{"compound": "Co3F12Mn", "space_group": "P-1", "method": "HSE06", "volume [Å3/atom]": 13.0}
{"compound": "Ca2BN2(N3)", "space_group": "R-3m", "method": "r2SCAN, on the structure from r2SCAN, of the electrons alone", "refractive index from the r2SCAN meta-GGA": 1.797, "r²SCAN-calculated refractive index anisotropy Δn": 0.348}
{"compound": "GeMnTe3", "space_group": "P-31m", "method": "r2SCAN", "theoretical Eg [eV]": 0.00}
{"compound": "LiCuMnSe2", "space_group": "I-4", "method": "r2SCAN", "crystal density [g/cm^3]": 4.65, "formation energy with respect to competing phases [meV atom⁻¹]": 43, "cohesive energy of the solid [eV per atom]": 3.56}
{"compound": "FePSc", "space_group": "Pnma", "method": "r2SCAN", "volume [Å3/atom]": 14.4}
{"compound": "BiIr2PbZr2", "space_group": "P-4m2", "method": "r2SCAN", "compression modulus [GPa]": 143}
{"compound": "BFLiO4P", "space_group": "Cc", "method": "r2SCAN", "theoretical Eg [eV]": 7.31}
{"compound": "MnOF", "space_group": "P41212", "method": "PBE", "enthalpy of formation [eV per atom]": -1.98}
{"compound": "BaO6Pa2", "space_group": "Pnma", "method": "r2SCANh", "magnetic moment [μB per atom]": 0.00}
{"compound": "Os4SiV3", "space_group": "Im-3m", "method": "r2SCAN", "maximum atomic magnetic moment μ_max [μB]": 0.84, "magnetization [T]": 0.26, "Fermi-level spin polarization magnitude [%]": 67, "energy advantage of parallel spin alignment over the best alternative arrangement [meV per magnetic atom]": 21}
{"compound": "Al3Gd2Si", "space_group": "R-3m", "method": "r2SCAN", "maximum atomic magnetic moment μ_max [μB]": 7.31, "magnetization [T]": 0.00, "Fermi-level spin polarization magnitude [%]": 0.0, "energy advantage of parallel spin alignment over the best alternative arrangement [meV per magnetic atom]": -16}
{"compound": "Ra2PbO4", "space_group": "I4/mmm", "method": "r2SCAN", "magnetic moment [μB per atom]": 0.00}
{"compound": "GaGeRe", "space_group": "I4mm", "system": "spin polarization neglected", "method": "r2SCAN", "volume [Å3/atom]": 14.4}
{"compound": "CrFeGe2", "space_group": "P21", "method": "r2SCAN", "volume [Å3/atom]": 13.5}
{"compound": "Fe2IrPd", "space_group": "I4/mmm", "method": "r2SCAN", "volume [Å3/atom]": 13.6}
{"compound": "NaAlC", "space_group": "P63/mmc", "method": "r2SCAN", "volume [Å3/atom]": 15.1}